DFT results

PBEsol run on MgZnLa4N4 (Cmmm) finished: isotropic aggregate VS = 3.081 km s⁻¹, Debye temperature (elastic) = 387.7 K
PBEsol run on Y2Si2Se7 (C2/m) finished: isotropic aggregate VS = 1.977 km s⁻¹, Debye temperature (elastic) = 218.6 K
PET-MAD-S 1.6 (machine-learned potential) run on KRb3Tl2I6 (C2) finished: isotropic aggregate VS = 1.176 km s⁻¹, Debye temperature (elastic) = 108.0 K
Stillinger-Weber (force field) run on CdHg2ZnSTe3 (Amm2) finished: isotropic aggregate VS = 1.544 km s⁻¹, Debye temperature (elastic) = 166.7 K
PBEsol run on YNaSTe (Cmmm) finished: isotropic aggregate VS = 2.688 km s⁻¹, Debye temperature (elastic) = 301.2 K
PBEsol run on KC2N2Br (C2/m) finished: isotropic aggregate VS = 1.194 km s⁻¹, Debye temperature (elastic) = 138.2 K
PBEsol run on iron gallium silicide (Fe3GaSi2) (P6/mmm) finished: isotropic aggregate VS = 4.098 km s⁻¹, Debye temperature (elastic) = 575.5 K
PBEsol run on Na2ZnSnSe2S2 (C2) finished: isotropic aggregate VS = 1.313 km s⁻¹, Debye temperature (elastic) = 149.1 K
PBEsol run on nickel zinc silicide (NiZnSi) (Pmmm) finished: isotropic aggregate VS = 3.072 km s⁻¹, Debye temperature (elastic) = 427.7 K
PET-OMat-S (machine-learned potential) run on Fe3Ni3Ga2 (Fmmm) (remark: doubtful: it relaxed to a cell whose proportions differ from the given one's by over 8%) finished: isotropic aggregate VS = 2.527 km s⁻¹, Debye temperature (elastic) = 369.8 K
PET-OMat-S (machine-learned potential) run on Mo6As5P (P-62m) finished: isotropic aggregate VS = 3.661 km s⁻¹, Debye temperature (elastic) = 480.0 K
PBEsol run on Pd2Al3Sn intermetallic (Pn-3m) finished: isotropic aggregate VS = 2.534 km s⁻¹, Debye temperature (elastic) = 322.3 K
PBEsol run on GaB2NP2 (P3m1) finished: isotropic aggregate VS = 5.781 km s⁻¹, Debye temperature (elastic) = 836.2 K
MACE-MPA-0 (machine-learned potential) run on lanthanum palladium platinum silicide (La4PdPtSi6) (C2) finished: isotropic aggregate VS = 2.738 km s⁻¹, Debye temperature (elastic) = 324.3 K
r2SCAN run on barium oxide (BaO) (P6_3/m) finished: isotropic aggregate VS = 1.316 km s⁻¹, Debye temperature (elastic) = 140.1 K; vs experiment: BaO (rock salt, Fm-3m): transverse speed of sound = 2.43 km/s (298 K, adiabatic, Hill average of single-crystal constants, ultrasonic pulse), Debye temperature = 291.6 K (298 K, from elastic constants, Hill average of single-crystal constants)
PBEsol run on AgNi2Co3 (P4/mmm) finished: isotropic aggregate VS = 2.956 km s⁻¹, Debye temperature (elastic) = 436.0 K
PET-OMAD-S (machine-learned potential) run on Ti3NbW2Al2 intermetallic (I4mm) finished: isotropic aggregate VS = 2.757 km s⁻¹, Debye temperature (elastic) = 364.5 K
PET-OMat-S (machine-learned potential) run on nickel zirconium titanium oxide (Ni2ZrTiO6) (R3) finished: isotropic aggregate VS = 3.793 km s⁻¹, Debye temperature (elastic) = 566.8 K
PET-MAD-S 1.6 (machine-learned potential) run on Fr2PI3Br2 (Cm) finished: isotropic aggregate VS = 1.136 km s⁻¹, Debye temperature (elastic) = 106.0 K
r2SCAN run on CuCo5 intermetallic (P-62m) finished: isotropic aggregate VS = 3.043 km s⁻¹, Debye temperature (elastic) = 459.5 K
PET-OMat-S (machine-learned potential) run on Cd3HgZn2Te3Se3 (Cm) finished: isotropic aggregate VS = 1.695 km s⁻¹, Debye temperature (elastic) = 180.2 K
PET-OMAD-S (machine-learned potential) run on YInGaAlN4 (Pm) finished: isotropic aggregate VS = 3.103 km s⁻¹, Debye temperature (elastic) = 435.6 K
PBEsol run on magnesium cadmium oxide (Mg6CdO7) (Immm) finished: isotropic aggregate VS = 4.863 km s⁻¹, Debye temperature (elastic) = 745.3 K
PBEsol run on CaPbCdO2I2 (Cm) finished: isotropic aggregate VS = 1.558 km s⁻¹, Debye temperature (elastic) = 179.7 K